Calculated properties

Hf3MgN (Pm-3m) by r²SCAN -> Voigt-Reuss-Hill Poisson ratio ν_VRH 0.307, longitudinal acoustic velocity (polycrystalline average) 4.654 km/s, polycrystalline shear wave velocity 2.456 km/s, Debye temperature from elastic wave velocities 314.7 K
Al2ScLaO6 (P-3m1) by GGA-PBEsol -> mean atomic volume 12 Å³ per atom